DFT results

ScNbP2Cl2 (P-6m2) by PBE+D3(BJ) → formation energy -0.54 eV per atom
AlInN2 (R-3m) by GGA-PBEsol → formation energy -0.67 eV per atom
VHfTaSe6 (P3m1) by MACE-MPA-0 (machine-learned potential) (remark: doubtful: it includes the strain energy of another functional's geometry) → formation energy -0.89 eV per atom
Hf3Si3N8 (P-6) by PET-OMAD-S (machine-learned potential) → formation energy -1.27 eV per atom
SnGe3Se2Te2 (Pm) by MACE-MPA-0 (machine-learned potential) (remark: doubtful: it includes the strain energy of another functional's geometry) → formation energy -0.19 eV per atom
FeCo3S8 (R-3) by PET-OMat-S (machine-learned potential) → formation energy -0.40 eV per atom
Au2HgGeS4 (I-42m) by MACE-MPA-0 (machine-learned potential) → formation energy -0.08 eV per atom
B3N2Sb (P-6m2) by rev-vdW-DF2 → formation energy 1.45 eV per atom
Cu2NiBi (Fm-3m) by GGA-PBEsol → formation energy 0.29 eV per atom
WCoSi (Pnma) by GGA-PBE → formation energy -0.39 eV per atom
CoPtNi2Si4 (Pm) by r²SCAN (remark: doubtful: it includes the strain energy of another functional's geometry) → formation energy -0.52 eV per atom
AgCuCl2 (R-3m) by GGA-PBEsol → formation energy -0.35 eV per atom